Formula	Space group	Case	Theory	Remark	Defect formation energy [eV]
trigonal hafnium niobium carbide (Hf2NbC3)	P-3m1	point defect V_Hf^{0}, 24-atom supercell, referenced to the pure elements	LDA	doubtful: it includes the strain energy of another functional's geometry	8.66